Simulation summary

We ran r2SCAN+SOC on a neutral vacancy on the Nb sublattice (VNb) in ZnNbF6 [R-3, No. 148] (32-atom host supercell, chemical potentials taken from the elemental phases) (remark: doubtful: it includes the strain energy of another functional's geometry) and found that its E_f is 7.85 eV. We ran SevenNet-l3i5 (machine-learned potential) on a neutral F interstitial (F_i) in CsHPtF6 [C2, No. 5] (36-atom host supercell, chemical potentials taken from the elemental phases) and found that its E_f is -1.34 eV. When a neutral Ga-on-Al antisite defect (GaAl) (site 2 of 2) in ordered IrGa0.2Al0.8 [P4/mmm, No. 123] (40-atom host supercell, chemical potentials taken from the elemental phases) is calculated with DFT (r2SCAN), the E_f is 1.26 eV. We ran DFT (r2SCAN) on a neutral Se vacancy (site 2 of 2) in Sc5Se4S [Immm] (30-atom cell, from the pure elements) and found that its E_f is 3.97 eV.